{"compound": "single Rh adatom at an A-type step on Rh(111) with 50% Bi in the edge row, at every other site", "method": "RPBE", "remark": "the same calculation in r2SCAN+rVV10 missed its lab check on barriers; the adatom is metastable, as it's lower once it enters or rearranges the surface; the added element's arrangement is assumed", "activation energy for adatom hopping on the upper terrace [eV]": 0.119, "activation energy for adatom hopping along the foot of the step [eV]": 0.567, "downhill hopping barrier across the step, from the upper edge [eV]": 1.028, "Ehrlich–Schwoebel barrier for hopping (step-descent saddle energy minus terrace saddle energy) [eV]": 1.022, "step-descent barrier by exchange, from the upper step edge [eV]": 0.219, "Ehrlich–Schwöbel barrier via atomic exchange (saddle-point energy at the step minus that on the terrace) [eV]": 0.212}